{"formula": "beryllium and titanium co-doped zinc blende AlN, 4.17 at.% Be and 4.17 at.% Ti on the cation sublattice", "case": "stress-free, one quasi-random Al44Be2Ti2N48 cell", "xc": "r2SCAN", "remark": "the same calculation in HSE06 missed its lab check", "calculated VBM–CBM gap (counting any defect levels) [eV]": 3.08}
{"formula": "Pca2₁ Hf0.5Zr0.5O2 with 3.12% Be on cation sites, compensated by vacancies on 1.56% of O sites", "case": "(001) film at +2% biaxial strain, one quasi-random Zr16Hf15BeO63 cell, uniform polarization reversal with the polar and spacer layers swapping roles", "xc": "HSE06 on r²SCAN+rVV10 geometries", "calculated VBM–CBM gap (at the transition state) [eV]": 5.42}
{"formula": "sphalerite-type GaN with Sb occupying 16.7% of the cation sublattice", "case": "stress-free, one quasi-random Ga40Sb8N48 cell", "xc": "HSE06 on r²SCAN+rVV10 geometries", "remark": "this method missed its lab check", "calculated VBM–CBM gap (counting any defect levels) [eV]": 1.16}
{"formula": "(Y, P) co-doped monoclinic HfO2 (P21/c) with 3.12% Y and 3.12% P on the cation sites", "case": "stress-free, one quasi-random Hf30YPO64 cell", "xc": "r²SCAN+rVV10", "remark": "not checked against measurements", "calculated VBM–CBM gap (counting any defect levels) [eV]": 4.67}
{"formula": "polar Pca2₁ HfO2 with cation-site fractions of 6.25% Sr and 6.25% Mo", "case": "stress-free, one quasi-random Hf28Sr2Mo2O64 cell, uniform polarization reversal with the polar and spacer layers swapping roles", "xc": "HSE06 on r²SCAN+rVV10 geometries", "calculated VBM–CBM gap (at the transition state) [eV]": 3.24}
{"formula": "polar Pca2₁ Hf0.5Zr0.5O2 with cation-site fractions of 6.25% Zn and 6.25% W", "case": "stress-free, one quasi-random Hf14Zr14Zn2W2O64 cell, uniform polarization reversal with the polar and spacer layers swapping roles", "xc": "HSE06 on r²SCAN+rVV10 geometries", "remark": "another path to the same state is lower", "calculated VBM–CBM gap (at the transition state) [eV]": 4.18}
{"formula": "tetragonal (P42/nmc) Hf0.5Zr0.5O2 co-doped with 6.25 at.% Ga and 6.25 at.% P (cation basis)", "case": "stress-free, one quasi-random Hf14Zr14Ga2P2O64 cell", "xc": "HSE06 on r²SCAN+rVV10 geometries", "remark": "not checked against measurements; the tetragonal cell is distorted, and is tetragonal only on average", "calculated VBM–CBM gap (counting any defect levels) [eV]": 5.79}
{"formula": "Ti-doped tetragonal Hf0.75Zr0.25O2 (P42/nmc) with 3.12% of the cation sites substituted", "case": "stress-free, one quasi-random Hf23Zr8TiO64 cell", "xc": "HSE06 on r²SCAN+rVV10 geometries", "remark": "not checked against measurements", "calculated VBM–CBM gap (counting any defect levels) [eV]": 5.23}
{"formula": "(Mg, Mo) co-doped monoclinic HfO2 (P21/c) with 3.12% Mg and 3.12% Mo on the cation sites", "case": "stress-free, one quasi-random Hf30MgMoO64 cell", "xc": "HSE06 on r²SCAN+rVV10 geometries", "remark": "not checked against measurements", "calculated VBM–CBM gap (counting any defect levels) [eV]": 2.83}
{"formula": "cation-deficient wurtzite Zn0.67Mg0.33O with 4.17% of cation sites vacant to compensate Ce on 4.17% of cation sites", "case": "stress-free, one quasi-random Zn28Mg16Ce2O48 cell", "xc": "HSE06 on r²SCAN+rVV10 geometries", "remark": "this method missed its lab check", "calculated VBM–CBM gap (counting any defect levels) [eV]": 3.26}
{"formula": "a bilayer of PtSSe (S-Pt-Se from the bottom) on PtSe2 in AbC AbC stacking", "case": "sites lettered from the bottom, anions in capitals, strained to a common lattice", "xc": "HSE06 on r²SCAN+rVV10 geometries", "remark": "not checked against measurements", "calculated VBM–CBM gap [eV]": 1.04}
{"formula": "Er-doped monoclinic ZrO2 (P21/c) with Er on 6.25% of cation sites and charge-compensating vacancies on 1.56% of O sites", "case": "clamped to the polar phase's (111) plane at +2% biaxial strain, in its own lowest orientation, one quasi-random Zr30Er2O63 cell", "xc": "r2SCAN", "remark": "not checked against measurements; 4f levels left out", "calculated VBM–CBM gap (counting any defect levels) [eV]": 4.10}
{"formula": "Pca2₁ HfO2 with 12.5% Ce on the cation sites", "case": "(111) film at -2% biaxial strain, one quasi-random Hf28Ce4O64 cell, uniform polarization reversal with oxygen crossing the cation planes, through Pbcm", "xc": "HSE06 on r²SCAN+rVV10 geometries", "calculated VBM–CBM gap (at the transition state) [eV]": 3.94}
{"formula": "AlN with dual cation substitution by Be (25%) and Ti (25%) in the layered-hexagonal (h-BN-type) phase, layers held planar", "case": "stress-free, one quasi-random Al24Be12Ti12N48 cell", "xc": "HSE06 on r²SCAN+rVV10 geometries", "remark": "this method missed its lab check", "calculated VBM–CBM gap (counting any defect levels) [eV]": 1.23}
{"formula": "bilayer CdI2 with parallel AbC AbC stacking", "case": "sites lettered from the bottom, anions in capitals", "xc": "HSE06 on r²SCAN+rVV10 geometries", "remark": "not checked against measurements", "calculated VBM–CBM gap [eV]": 3.33}
{"formula": "polar orthorhombic (Pca21) ZrO2 with La on 3.12% of the cation sites and V on 3.12% of the cation sites", "case": "stress-free, one quasi-random Zr30LaVO64 cell, uniform polarization reversal with oxygen crossing the cation planes, through Pbcm", "xc": "HSE06 on r²SCAN+rVV10 geometries", "calculated VBM–CBM gap (at the transition state) [eV]": 3.21}